DFT results

Q: What does r2SCAN meta-GGA give for Y3Cu4Si4 (Immm)?
A: The mean force-constant self-term for Y is 147 N/m, the mean force-constant self-term for Cu is 86 N/m and the mean force-constant self-term for Si is 141 N/m.

Task: estimate the r2SCAN meta-GGA result for Ir5Ta4Sb5 (I-4).
Answer: mean force-constant self-term for Ta 265 N/m, mean force-constant self-term for Ir 268 N/m and mean force-constant self-term for Sb 200 N/m

Task: estimate the r2SCAN+rVV10 result for InZnAgSe3 (Cm).
Answer: mean force-constant self-term for Ag 53 N/m, mean force-constant self-term for Zn 95 N/m, mean force-constant self-term for In 141 N/m and mean force-constant self-term for Se 127 N/m

Q: What does r2SCAN meta-GGA give for Bi2EuO4Cl (P4/mmm)?
A: The mean force-constant self-term for Eu is 208 N/m, the mean force-constant self-term for Bi is 206 N/m, the mean force-constant self-term for O is 149 N/m and the mean force-constant self-term for Cl is 29 N/m.

Q: What does r2SCAN meta-GGA give for GaDy (Cmcm)?
A: The mean force-constant self-term for Dy is 84 N/m and the mean force-constant self-term for Ga is 92 N/m.

Task: estimate the r2SCAN+rVV10 result for strontium indium sulfide (SrIn2S4) (Cccm).
Answer: mean force-constant self-term for Sr 63 N/m, mean force-constant self-term for In 165 N/m and mean force-constant self-term for S 117 N/m

Task: estimate the r2SCAN meta-GGA result for tantalum diarsenide (TaAs2) (C2/m).
Answer: mean force-constant self-term for Ta 283 N/m and mean force-constant self-term for As 177 N/m

Q: What does r2SCAN+U give for MnMgTeO6 (P-31c)?
A: The mean force-constant self-term for Mg is 102 N/m, the mean force-constant self-term for Mn is 516 N/m, the mean force-constant self-term for Te is 748 N/m and the mean force-constant self-term for O is 257 N/m.